amorphous In-Ga oxide (In:Ga = 3:1), In atom (bonded to 5 O at 2.05 to 2.22 Å), defect-free, quenched sample 8
functional: r2SCAN with semicore states
remark: such values missed their lab check, which had only other elements; a learned potential made the glass
¹¹⁵In NQCC (C_Q): -224 MHz

amorphous In-Ga oxide (In:Ga = 1:2), In atom (bonded to 5 O; 2.61 Å from the defect) at an O vacancy holding two H (charge 0; as two H on metals; the missing O was bonded to 2 Ga; nearest metals Ga at 1.7 Å, Ga at 1.9 Å, Ga at 2.6 Å, In at 3.4 Å and In at 3.5 Å)
functional: LAK on r2SCAN geometries
remark: such values missed their lab check, which had only other elements; a learned potential made the glass; includes a lasting rearrangement of the glass
¹¹⁵In NQCC (C_Q): 194 MHz

amorphous In-Zn mixed oxide with a molar In-to-Zn ratio of 2:1, In atom (bonded to 5 O; 2.48 Å from the defect) at an O vacancy (charge +2; the missing O was bonded to 3 In and 1 Zn; nearest metals In at 2.3 Å, In at 2.5 Å, In at 2.6 Å, In at 2.8 Å and Zn at 2.9 Å)
functional: r²SCAN
remark: such values missed their lab check, which had only other elements; a learned potential made the glass; includes a lasting rearrangement of the glass
¹¹⁵In NQCC (C_Q): -187 MHz
quadrupolar asymmetry parameter ηQ: 0.22

amorphous multicomponent oxide with In, Ga and Zn cations in a mole ratio of 3:2:1, In atom (bonded to 5 O at 2.00 to 2.32 Å), defect-free, quenched sample 5
functional: r2SCAN with semicore states
remark: such values missed their lab check, which had only other elements; a learned potential made the glass
¹¹⁵In NQCC (C_Q): -317 MHz

amorphous In2O3, In atom (bonded to 6 O; 3.62 Å from the defect) at interstitial H (charge +1; as a hydroxyl; nearest metals In at 2.6 Å, In at 2.6 Å, In at 2.6 Å, In at 2.7 Å and In at 2.8 Å)
functional: r²SCAN
remark: such values missed their lab check, which had only other elements; a learned potential made the glass
¹¹⁵In NQCC (C_Q): 170 MHz
quadrupolar asymmetry parameter ηQ: 0.52

amorphous multicomponent oxide with In, Ga and Zn cations in a mole ratio of 2:3:1, In atom (bonded to 5 O; to 6 O without the defect; 3.16 Å from the defect) at interstitial H (charge -1; as a hydroxyl; nearest metals In at 2.6 Å, In at 2.7 Å, In at 2.7 Å, In at 2.8 Å and In at 2.9 Å)
functional: HSE06 on r2SCAN geometries
remark: such values missed their lab check, which had only other elements; a learned potential made the glass; it may ionize in a larger cell; metals trap two of the electrons, and in HSE06 such forms are almost never as stable as charge +1; includes a lasting rearrangement of the glass; the sign means little, as η is near 1
¹¹⁵In NQCC (C_Q): 188 MHz

amorphous In-Ga mixed oxide with a molar In-to-Ga ratio of 2:1, In atom (bonded to 6 O at 2.12 to 2.36 Å) (the lower in coupling of 2 such), defect-free, quenched sample 3
functional: LAK on r2SCAN geometries
remark: such values missed their lab check, which had only other elements; a learned potential made the glass; the sign means little, as η is near 1
¹¹⁵In NQCC (C_Q): -178 MHz

amorphous In-Ga-Zn oxide (In:Ga:Zn = 1:4:1), In atom (bonded to 5 O; to 4 O without the defect; 2.76 Å from the defect) at an O vacancy holding two H (charge +2; as one H on metal and a hydroxyl; the missing O was bonded to 1 In, 1 Ga and 1 Zn; nearest metals Ga at 2.0 Å, In at 2.2 Å, Zn at 2.2 Å, Ga at 3.2 Å and Ga at 3.8 Å)
functional: r²SCAN
remark: such values missed their lab check, which had only other elements; a learned potential made the glass
¹¹⁵In NQCC (C_Q): 190 MHz
quadrupolar asymmetry parameter ηQ: 0.66